formula & symmetry & system & method & theoretical band gap E_g [eV] \\
\hline
trigonal Ge₇Si₂C₃ & P3m1 & - & r2SCAN & 0.00 \\
tetragonal Hf₅RhRu₄ & P4/mmm & +2% (001) biaxial strain & r2SCAN & 0.00 \\